Calculated properties

According to DFT (PBEsol), CaAg3Ga2 intermetallic [Cmmm, #65] (biaxially strained by +2% in the (001) plane, cell otherwise fixed) (remark: without LO-TO splitting) has a maximum zone-center phonon frequency (no LO-TO splitting) of 209 cm-1.